Simulation summary

stepped Si(001)-(2×1) with rebonded SB steps, H-terminated except at the reaction site, reaction PH3(g) → PH2* + H* (dissociative adsorption) at the two atoms of the upper terrace's last dimer (bare Si and bare Si), cell cross-section 4.73 nm² parallel to the surface
functional: r2SCAN+rVV10
P-Si distance at the transition state (a bond that the reaction forms): 2.29 Å
H-Si distance at the transition state (a bond that the reaction forms): 2.17 Å
P-H distance at the transition state (a bond that the reaction breaks): 1.53 Å
lower bound on the transition state's imaginary frequency: 871 cm-1